Simulation summary

When EuZnGeS4 (Fddd) is calculated with RPBE, the spin moment of Eu is 6.81 μB.
When EuIrGe3 (I4mm) is calculated with RPBE, the spin moment of Eu is 6.72 μB.
When KEuPSe4 (P21/m) is calculated with GGA-PBE, the spin moment of Eu is 6.78 μB.
When Li2EuGeS4 (I-42m) is calculated with r2SCANh, the spin moment of Eu is 6.91 μB.
When EuGa2Se4 (Fddd) is calculated with HSE06+D3, the spin moment of Eu is 6.93 μB.
We ran PBE0 on EuCdGeSe4 (Ama2) and found that its spin moment of Eu is 6.94 μB.
When Eu3In2P4 (Pnnm) is calculated with r2SCAN+D4, the spin moment of Eu is 6.81 μB.
When Eu2ZnGe2OS6 (P-42_1m) is calculated with GGA-PBEsol, the spin moment of Eu is 6.68 μB.
We ran BLYP on Eu2W3O12 (C2/c) and found that its spin moment of Eu is 6.02 μB.
When EuMg2Sb2 (P-3m1) is calculated with HSE06+D3, the spin moment of Eu is 6.95 μB.
We ran revPBE+D3 on EuBiW2O9 (Pnma) and found that its spin moment of Eu is 5.96 μB.
We ran BLYP on BaEu2ZnO5 (Pnma) and found that its spin moment of Eu is 6.04 μB.